DFT results

With PBEsol, we obtain for a single Ru adatom on Cu(100) with W in a quarter of its top layer (remark: the same calculation in r2SCAN+rVV10 missed its lab check on metal adatoms; a lower site may have been missed; the adatom is metastable, as it's lower once it enters or rearranges the surface; the adatom is partly embedded, or the surface buckles under it; the added element's arrangement is assumed) an adatom adsorption energy E_ads (gas-phase atom as zero, negative if bound) of -7.561 eV.
Calculations on a surface N atom (bonded to 2 H and Si, and to Ni of the adsorbate; donating an H bond to N; level with the adsorbate-free surface's top heavy atom) beside the adsorbed product of the step Ni(CO)4 → Ni(CO)3* + CO on β-Si3N4 (0001) with surface densities of 6.0 nm⁻² for NH2 and 6.0 nm⁻² for NH (coverage 0.67 × 10¹⁴ cm⁻²) with PBEsol ΔSCF on r²SCAN+rVV10 geometries (remark: its lab check passed, but had no case like this; the product may have lower forms) yield a binding energy E_b of the nitrogen 1s level with respect to the vacuum level of the surface without adsorbates (calibrated to one measured line) of 402.47 eV and an E_B(N 1s) − E_B(substrate N 1s) of 1.92 eV.